PBEsol predicts that potassium tellurate (I4/mmm) has a bulk modulus K of 70 GPa.
PBEsol predicts that Ga4Al3P7 (R3m) has a bulk modulus K of 86 GPa.
MACE-MPA-0 (machine-learned potential) predicts that Pt2Co3 (R-3m) has a bulk modulus K of 226 GPa.
MACE-MPA-0+D3(BJ) (machine-learned potential) predicts that In5GaAs2P2Sb2 (C2) has a bulk modulus K of 58 GPa.
PBEsol gives half-Heusler NbIrGe (F-43m) a bulk modulus K of 208 GPa.
PBEsol predicts that Zr2Sn (I4/mcm) has a bulk modulus K of 112 GPa.
LDA gives ScZrRuRh (F-43m) a bulk modulus K of 187 GPa.
PBEsol predicts that TiWN (Imma) has a bulk modulus K of 272 GPa.
PBEsol predicts that OsAs4 (C2221) has a bulk modulus K of 131 GPa.
PBEsol gives VCu5 (Cmmm) (remark: not the ground state) a bulk modulus K of 161 GPa.
PBEsol gives Sr2PtCuAs2 (P-6m2) a bulk modulus K of 73 GPa.
PBEsol gives Sr3MgN (Pm-3m) a bulk modulus K of 36 GPa.
PBEsol gives Sc3Pd2Mg (P4/mmm) a bulk modulus K of 82 GPa.
PET-OMAD-S (machine-learned potential) gives HfS2 (Fd-3m) a bulk modulus K of 45 GPa. In the lab, HfS2 (P-3m1) shows a bulk modulus of 31.9 GPa.
PBEsol gives Mg4PdTl (I422) a bulk modulus K of 56 GPa.
PET-OMat-S (machine-learned potential) gives W2Mo2SiGe7 (I4mm) a bulk modulus K of 162 GPa.
PBEsol predicts that AlB5P5As (Pm) has a bulk modulus K of 137 GPa.
HSE06 predicts that SrMg2H6 (P4/mmm) has a bulk modulus K of 43 GPa.
PBEsol predicts that CuMg2GaS4 (I-4) has a bulk modulus K of 71 GPa.
EAM (force field) gives Co4PdPt3 (I4/mmm) a bulk modulus K of 230 GPa.
PBEsol predicts that Hf4AuGeN2 (P-6m2) has a bulk modulus K of 188 GPa.
PBEsol gives CaIn2Se4 (Fd-3m) a bulk modulus K of 52 GPa.
MACE-MPA-0 (machine-learned potential) gives AlGaSbBi (I2_12_12_1) a bulk modulus K of 48 GPa.
PET-OMAD-S (machine-learned potential) gives Ir3PtGe4 (P4/mmm) a bulk modulus K of 188 GPa.
PET-OMAD-S (machine-learned potential) gives InAl5N6 (P31m) a bulk modulus K of 186 GPa.
MACE-MPA-0 (machine-learned potential) gives CaLaPdZn (Amm2) a bulk modulus K of 45 GPa.
PET-MAD-S 1.6 (machine-learned potential) predicts that Cd2Zn2STe3 (Amm2) has a bulk modulus K of 46 GPa.
SevenNet-0 (machine-learned potential) gives Hf2Zr2CN3 (P4/mmm) a bulk modulus K of 253 GPa.
PET-OMat-S (machine-learned potential) predicts that Sc2HfPd (P4/mmm) has a bulk modulus K of 82 GPa.
SevenNet-l3i5 (machine-learned potential) gives MgCoMn3O8 (P6_3mc) (remark: not the ground state) a bulk modulus K of 128 GPa.
MACE-MPA-0+D3(BJ) (machine-learned potential) predicts that Ag2In2GeO6 (C2/m) has a bulk modulus K of 79 GPa.
PBEsol gives Hf3TaN (Pm-3m) a bulk modulus K of 181 GPa.